First-principles data

Task: estimate the r2SCAN+rVV10 result for Ge3As2P (space group C2/m).
Answer: elastic tensor component C11 41.9 GPa, elastic tensor component C12 31.4 GPa, elastic tensor component C13 17.7 GPa, elastic tensor component C22 144 GPa, elastic tensor component C23 13.8 GPa and elastic tensor component C33 100 GPa

Q: What does r2SCAN give for PtAlO4 (space group I41md)?
A: The elastic tensor component C11 is 481 GPa, the elastic tensor component C12 is 62.1 GPa, the elastic tensor component C13 is 158 GPa, the elastic tensor component C33 is 491 GPa, the elastic tensor component C44 is 129 GPa and the elastic tensor component C66 is 42.5 GPa.

Task: estimate the r2SCAN result for Y2Pd2O7 (space group Fd-3m).
Answer: elastic tensor component C11 324 GPa, elastic tensor component C12 138 GPa and elastic tensor component C44 108 GPa

Task: estimate the r2SCAN+rVV10 result for Y6PtTe5 (space group C2/m).
Answer: elastic tensor component C44 44.2 GPa, elastic tensor component C55 44.3 GPa, elastic tensor component C66 35.4 GPa, elastic tensor component C15 -12.0 GPa, elastic tensor component C25 12.2 GPa and elastic tensor component C35 -0.3 GPa

Task: estimate the r2SCAN+rVV10 result for CuSe3I (space group R-3m).
Answer: elastic tensor component C11 61.6 GPa, elastic tensor component C12 23.2 GPa, elastic tensor component C13 14.6 GPa, elastic tensor component C33 26.1 GPa, elastic tensor component C44 11.7 GPa and elastic tensor component C14 -1.2 GPa

Task: estimate the r2SCAN result for RbBa2P5O15 (space group Pc).
Answer: elastic tensor component C46 3.8 GPa

Q: What does r2SCAN give for Y2RhPd3Ga4 (space group P-4m2)?
A: The elastic tensor component C11 is 138 GPa, the elastic tensor component C12 is 121 GPa, the elastic tensor component C13 is 114 GPa, the elastic tensor component C33 is 149 GPa, the elastic tensor component C44 is 36.8 GPa and the elastic tensor component C66 is 45.3 GPa.

Task: estimate the r2SCAN result for D1a TiCu4.
Answer: elastic tensor component C16 -28.9 GPa

Q: What does r2SCAN give for Sr2MgRh3As4 (space group P-4m2)?
A: The elastic tensor component C11 is 153 GPa, the elastic tensor component C12 is 62.6 GPa, the elastic tensor component C13 is 76.2 GPa, the elastic tensor component C33 is 145 GPa, the elastic tensor component C44 is 48.7 GPa and the elastic tensor component C66 is 27.0 GPa.

Task: estimate the r2SCAN+rVV10 result for MgZn2Te3 (space group Cc).
Answer: elastic tensor component C46 -6.9 GPa

Q: What does r2SCAN give for SrRuAl4 (space group Pmma)?
A: The elastic tensor component C11 is 121 GPa, the elastic tensor component C12 is 55.6 GPa, the elastic tensor component C13 is 24.7 GPa, the elastic tensor component C22 is 135 GPa, the elastic tensor component C23 is 33.4 GPa and the elastic tensor component C33 is 81.9 GPa.

Q: What does r2SCAN+U give for Mn6O11F (space group C2)?
A: The elastic tensor component C11 is 450 GPa, the elastic tensor component C12 is 87.9 GPa, the elastic tensor component C13 is 171 GPa, the elastic tensor component C22 is 383 GPa, the elastic tensor component C23 is 93.5 GPa and the elastic tensor component C33 is 445 GPa.

Q: What does r2SCAN give for Pt7Ga3 (space group C2/m)?
A: The elastic tensor component C44 is 65.7 GPa, the elastic tensor component C55 is 53.0 GPa, the elastic tensor component C66 is 69.2 GPa, the elastic tensor component C15 is 7.5 GPa, the elastic tensor component C25 is 9.1 GPa and the elastic tensor component C35 is -7.4 GPa.

Q: What does r2SCAN+rVV10 give for TeSe5 (space group C2)?
A: The elastic tensor component C46 is -10.1 GPa.

Q: What does r2SCAN give for TiCu2Au (space group Fm-3m)?
A: The elastic tensor component C11 is 189 GPa, the elastic tensor component C12 is 160 GPa and the elastic tensor component C44 is 112 GPa.

Q: What does r2SCAN+rVV10 give for TlNb2PS10 (space group Pc)?
A: The elastic tensor component C44 is 16.9 GPa, the elastic tensor component C55 is 16.8 GPa, the elastic tensor component C66 is 8.9 GPa, the elastic tensor component C15 is 1.0 GPa, the elastic tensor component C25 is 2.0 GPa and the elastic tensor component C35 is -16.7 GPa.

Task: estimate the r2SCAN result for NbRuRhGa (space group I-4m2).
Answer: elastic tensor component C11 317 GPa, elastic tensor component C12 198 GPa, elastic tensor component C13 193 GPa, elastic tensor component C33 339 GPa, elastic tensor component C44 103 GPa and elastic tensor component C66 153 GPa

Task: estimate the r2SCAN result for Cs5Hg19 (space group I4/m).
Answer: elastic tensor component C11 22.5 GPa, elastic tensor component C12 14.0 GPa, elastic tensor component C13 13.7 GPa, elastic tensor component C33 22.2 GPa, elastic tensor component C44 6.5 GPa and elastic tensor component C66 4.0 GPa

Task: estimate the r2SCAN+rVV10 result for C2H10Cl2N2 (space group P21/c).
Answer: elastic tensor component C44 9.7 GPa, elastic tensor component C55 5.9 GPa, elastic tensor component C66 10.0 GPa, elastic tensor component C15 -0.5 GPa, elastic tensor component C25 -1.5 GPa and elastic tensor component C35 2.0 GPa

Q: What does r2SCAN give for ScWB4 (space group Immm)?
A: The elastic tensor component C11 is 634 GPa, the elastic tensor component C12 is 79.5 GPa, the elastic tensor component C13 is 147 GPa, the elastic tensor component C22 is 655 GPa, the elastic tensor component C23 is 146 GPa and the elastic tensor component C33 is 427 GPa.

Q: What does r2SCAN give for Ge3Si13 (space group P1)?
A: The elastic tensor component C11 is 189 GPa, the elastic tensor component C12 is 47.8 GPa, the elastic tensor component C13 is 40.2 GPa, the elastic tensor component C22 is 184 GPa, the elastic tensor component C23 is 45.0 GPa and the elastic tensor component C33 is 192 GPa.

Q: What does r2SCAN+rVV10 give for Ba2Bi2O2S3 (space group C2/m)?
A: The elastic tensor component C44 is 21.8 GPa, the elastic tensor component C55 is 28.5 GPa, the elastic tensor component C66 is 31.7 GPa, the elastic tensor component C15 is 9.0 GPa, the elastic tensor component C25 is 8.9 GPa and the elastic tensor component C35 is 9.5 GPa.

Q: What does r2SCAN give for Ho2Ni3Si5 (space group Ibam)?
A: The elastic tensor component C44 is 99.9 GPa, the elastic tensor component C55 is 84.9 GPa and the elastic tensor component C66 is 107 GPa.

Q: What does r2SCAN give for Cu3Ti2Ta2O12 (space group C2/m)?
A: The elastic tensor component C11 is 370 GPa, the elastic tensor component C12 is 118 GPa, the elastic tensor component C13 is 195 GPa, the elastic tensor component C22 is 457 GPa, the elastic tensor component C23 is 132 GPa and the elastic tensor component C33 is 385 GPa.